Computed values

| crystal | case | method | remark | energy vs. the AbA Bc stacking [meV per unit cell] | d_int (distance between the layers' facing atomic planes) [Å] | dipole potential step (upper vacuum relative to lower vacuum) [mV] | rigid-layer LBM frequency [cm⁻¹] | 2D electron density lost by the bottom layer to the top layer [×10¹² cm⁻²] |
|---|---|---|---|---|---|---|---|---|
| boron phosphide stacked AbA Ca on MoSSe whose S, Mo and Se planes run from the bottom up | site order bottom to top, uppercase = anion, coherently strained layers | r2SCAN+rVV10 | not checked against measurements | 38.48 | 3.731 | 867.3 | 49.4 | -4.91 |